First-principles data

Compound; Space group; Case; Theory; Remark; Result
Ag₂PtF₆; No. 148; Zn dopant on an Ag site, site fraction 1/8; r2SCAN meta-GGA; -; "a 5.927 Å; cell length c 12.49 Å; average bond length at the dopant site (6 nearest neighbors) 2.070 Å; ΔV/V (per-atom volumes) 0.049 %"
Sn8Ge3Si5; Pm; Ga substituting for Sn (site 2 of 8), 1 in 16; r2SCAN meta-GGA; -; ΔE_sub -0.33 eV
HgTlF₆; No. 2; 2D sheet, 1 ML; PET-MAD-S 1.6 (machine-learned potential); doubtful: it includes the strain energy of another functional's geometry; E_form -1.51 eV per atom
Ta₄W₃Ir; No. 47; -; r2SCAN meta-GGA; -; "a 3.239 Å; lattice parameter b 4.543 Å; cell length c 9.034 Å"
Al₂Ge₂O₇; No. 11; Sb dopant on a Ge site (site 1 of 2), site fraction 1/8; vdW-DF; doubtful: it includes the strain energy of another functional's geometry; ΔE_sub 2.59 eV
Nb₃WMo₆; No. 11; -; PET-OMAD-S (machine-learned potential); -; "modulus of rigidity (Hill average) 79.97 GPa; polycrystalline Young's modulus (Hill) 214.8 GPa; Poisson's ratio (Hill) 0.343; longitudinal sound speed in the polycrystalline material 5.563 km/s; polycrystalline transverse sound velocity 2.719 km/s; Debye temperature Θ_D from the average sound velocity 361.3 K"
CrS₂; No. 160; 2D sheet, 2-layer stack; rVV10; -; hole eff. mass (directional harmonic avg.) 2.193 m0
Ba₂AgGa₄Ge₃; No. 21; Zn dopant on a Ga site (site 1 of 3), site fraction 1/12; r2SCAN meta-GGA; -; electronic DOS in a window of about ±0.4 eV centered on the Fermi energy 0.314 states/eV per atom
Mg₇InSn₂ (100); No. 139; film thickness 7.2 Å; HSE06 hybrid DFT; doubtful: it includes the strain energy of another functional's geometry; surface energy γ 0.63 J m-2
Ti₂NbVO₈; No. 44; -; DFT (PBEsol); -; compression modulus 224 GPa
Hf10PtSb5; C2; neutral Hf vacancy (6-fold site), 32-atom cell, from the pure elements; HSE06 hybrid DFT; doubtful: it includes the strain energy of another functional's geometry; defect formation enthalpy ΔH_f 1.69 eV
GaAlB₂P₄; No. 8; -; PET-OMat-S (machine-learned potential); -; Debye temperature Θ_D from the average sound velocity 641.8 K